Simulation summary

At the HSE12s level, a (1 0 0) slab of ordered Ba$_{0.5}$Ca$_{0.5}$ (space group P4/nmm) (thickness t = 11.7 Å) shows a calculated E$_{g}$ of 0.00 eV. At the r²SCAN level, a (100)-oriented film of TiPt$_{5}$ (approximately 10 Å thick, with Co on the outermost Pt sites) (remark: doubtful) shows a workfunction of 4.00 eV. At the PBEsol level, TaNb$_{2}$W$_{5}$ (space group Cmcm) shows a volume per atom of 16.3 Å^3/atom. According to PET-OMat-S (machine-learned potential), a (1 1 0) slab of cesium hexachloroselenate (space group Fm-3m) (thickness t = 3.6 Å) has a surface energy per unit area of 0.09 J m-2. At the r²SCAN level, a germanium-on-carbon substitution in Mn$_{3}$SnC (space group Pm-3m) (sublattice concentration 1/8) shows a substitution energy of 1.98 eV. At the r²SCAN level, Pt$_{9}$InSn$_{2}$ (space group P4/mmm) shows a cell parameter a of 4.021 angstrom and a cell parameter along the c axis of 12.06 angstrom. At the HSE06 level, Ra$_{2}$CaWO$_{6}$ (space group Fm-3m) shows a calculated minimum direct energy gap of 4.247 eV. At the SevenNet-0 (machine-learned potential) level, a bromine-on-selenium substitution in CdAl$_{2}$S$_{3}$Se (space group P1) (sublattice concentration 1/5) shows a substitution energy of -0.25 eV. At the r2SCAN+rVV10 level, Y3Co (space group Pnma) (remark: doubtful: it includes the strain energy of another functional's geometry) shows a ΔE$_{f}$ of -0.05 eV/atom. At the r²SCAN level, TiPtSi$_{2}$ (space group Pmn2$_{1}$) shows a cell parameter a of 3.992 angstrom, a b of 5.655 angstrom and a cell parameter along the c axis of 5.089 angstrom. At the mTASK level, Cs$_{2}$YbBr$_{4}$ (space group I4/mmm) (remark: doubtful) shows a hole eff. mass (directional harmonic avg.) of 3.415 m_e. According to HSE06, a (1 0 0) slab of LaRuGe$_{3}$ (space group I4mm) (thickness t = 8.8 Å) has a density of states within about 0.2 eV of the Fermi energy of 0.373 states/eV per atom.